DFT results

ScZn3 (space group No. 225) by r²SCAN → unscreened Drude plasma energy 5.80 eV, lowest plasmon energy 13.79 eV, solar absorptance at zero transmittance 45 %, T_lum (film thickness 10 nm) 25 %, absorptive part ε_2 of the interband dielectric function averaged from 800 to 2500 nm 9.6
AgF5Pd2 (space group No. 12) by r²SCAN → minimum Pd–F interatomic distance 1.97 Å, minimum Ag–F interatomic distance 2.43 Å